[r2SCAN] LaHfRh₂ (space group P4/mmm): absorption of a small sphere in water (400 to 700 nm) = 18 μm²/μm³, absorption of a small sphere in water (700 to 1350 nm) = 5.1 μm²/μm³
[r2SCAN+rVV10] Na₂TlCeSe₄ (space group P2/m): states at the Fermi level per eV per atom of its element (Tl 6s) = 0.32, states at the Fermi level per eV per atom of its element (Tl 6p) = 0.011, states at the Fermi level per eV per atom of its element (Ce 5d) = 0.10, states at the Fermi level per eV per atom of its element (Ce 4f) = 4.79, states at the Fermi level per eV per atom of its element (Se 4p) = 0.11
[r2SCAN] CaPd₁₂Bi₃ (space group P4/mmm): nearest neighbours (Pd–Bi) = 2.81 Å, nearest neighbours (Pd–Pd) = 2.84 Å, nearest neighbours (Ca–Pd) = 2.90 Å
[r2SCAN] Ac2GaAlO6 (space group Fm-3m): electrons per atom (filled shells, Ga 4s) = 0.4, band centre from the valence band top (filled shells, Ga 4s) = -6.04 eV, electrons per atom (filled shells, Ga 4p) = 0.7, band centre from the valence band top (filled shells, Ga 4p) = -3.73 eV, electrons per atom (filled shells, Al 3p) = 0.6, band centre from the valence band top (filled shells, Al 3p) = -3.50 eV
[r2SCAN+U] KBaUBr₆ (space group P-31c): mean Bader basin volume (K) = 23.6 Å³, mean Bader basin volume (Ba) = 29.2 Å³, mean Bader basin volume (U) = 22.9 Å³, mean Bader basin volume (Br) = 46.5 Å³
[r2SCAN] Ba₂Rh₄InSn (space group P-3m1): reflectance (450 nm) = 43 %, reflectance (550 nm) = 44 %, reflectance (633 nm) = 48 %, reflectance (650 nm) = 49 %
[r2SCAN] BaNi2Bi2 (space group I4/mmm): unscreened plasma energy of free electrons = 3.72 eV, least unscreened plasma energy over polarisations = 3.05 eV, lowest plasmon = 11.44 eV, plasmonic quality −ε1/ε2 at 633 nm = 0.08, sunlight absorbed by an opaque piece = 50 %, daylight through a 10 nm film = 44 %
[r2SCAN+rVV10] NbNiSe₃ (space group P2₁/m): unscreened plasma energy of free electrons = 2.26 eV, least unscreened plasma energy over polarisations = 1.35 eV, lowest plasmon = 19.89 eV, sunlight absorbed by an opaque piece = 57 %, daylight through a 10 nm film = 39 %, width of hyperbolic range = 0.00 eV
[r2SCAN] CuAg₈ (space group I4/mmm): reflectance (450 nm) = 76 %, reflectance (550 nm) = 92 %, reflectance (633 nm) = 96 %, reflectance (650 nm) = 96 %
[r2SCAN] Sc₄Ni₂C₅ (space group Pmm2): shear modulus = 108 GPa, Young's modulus = 265 GPa, Poisson ratio = 0.23, density = 4.57 g/cm³, hydrostatic bulk modulus = 161 GPa, universal anisotropy index = 0.25
[r2SCAN+rVV10] Ba₄AuSb₂ (space group R-3m): calculated band gap = 0.0 eV
[r2SCAN + spin-orbit coupling] Li₂BaSbH (space group Cmcm): valence spin splitting = 0.00 meV, valence spin splitting coefficient α = 0.00 eV Å, conduction spin splitting = 0.00 meV, conduction spin splitting coefficient α = 0.00 eV Å